r2SCAN+rVV10 shifted to the HSE06 gap predicts that Rb3GaS3 (space group C2/m) has a refractive index n (λ → ∞) of 1.90, a high-frequency relative permittivity of 3.60, an index of refraction at 589 nm of 1.96, a birefringence Δn at long wavelengths of 0.068, a birefringence (λ = 589 nm) of 0.079 and a constringence of 21.
r2SCAN shifted to the HSE06 gap predicts that monoclinic UCr2K2S6 (space group C2/m, monoclinic) has a refractive index n (λ → ∞) of 2.34, a high-frequency relative permittivity of 5.46, an index of refraction at 589 nm of 2.54, a birefringence Δn at long wavelengths of 0.316, a birefringence (λ = 589 nm) of 0.543 and a photon energy at which the direct absorption coefficient reaches 1 μm⁻¹ of 1.97 eV.
r2SCAN+rVV10 shifted to the HSE06 gap gives orthorhombic K2Se5 (space group P212121, orthorhombic) a refractive index n (λ → ∞) of 2.59, a high-frequency relative permittivity of 6.72, an index of refraction at 589 nm of 3.23, a birefringence Δn at long wavelengths of 0.144, a birefringence (λ = 589 nm) of 0.218 and a photon energy at which the direct absorption coefficient reaches 1 μm⁻¹ of 1.72 eV.
r2SCAN+U shifted to the HSE06 gap predicts that Sr2NiF7 (space group P21/c) has a refractive index n (λ → ∞) of 1.57, a high-frequency relative permittivity of 2.46, an index of refraction at 589 nm of 1.59, a birefringence Δn at long wavelengths of 0.046, a birefringence (λ = 589 nm) of 0.049 and a constringence of 32.
r2SCAN shifted to the HSE06 gap predicts that monoclinic UKO3I (space group P21/m, monoclinic) has a refractive index n (λ → ∞) of 2.02, a high-frequency relative permittivity of 4.06, an index of refraction at 589 nm of 2.17, a birefringence Δn at long wavelengths of 0.179, a birefringence (λ = 589 nm) of 0.359 and a photon energy at which the direct absorption coefficient reaches 1 μm⁻¹ of 2.62 eV.
r2SCAN shifted to the HSE06 gap predicts that monoclinic ZrCa2Si4O12 (space group P21/m, monoclinic) has a refractive index n (λ → ∞) of 1.64, a high-frequency relative permittivity of 2.69, an index of refraction at 589 nm of 1.65, a birefringence Δn at long wavelengths of 0.012, a birefringence (λ = 589 nm) of 0.013 and a constringence of 61. As measured, ZrCa2Si4O12 (phase not stated) has a refractive index of 1.658 (at 589 nm, greatest principal value).
r2SCAN shifted to the HSE06 gap predicts that βII-ZnLi2SiO4 has a refractive index n (λ → ∞) of 1.66, a high-frequency relative permittivity of 2.74, an index of refraction at 589 nm of 1.67, a birefringence Δn at long wavelengths of 0.021, a birefringence (λ = 589 nm) of 0.023 and a constringence of 63.
r2SCAN shifted to the HSE06 gap + SOC predicts that monoclinic InBiTe3 (space group P21/m, monoclinic) has a refractive index n (λ → ∞) of 3.81, a high-frequency relative permittivity of 14.5, an index of refraction at 589 nm of 3.57, a birefringence Δn at long wavelengths of 1.016, a birefringence (λ = 589 nm) of 0.616 and a photon energy at which the direct absorption coefficient reaches 1 μm⁻¹ of 0.61 eV.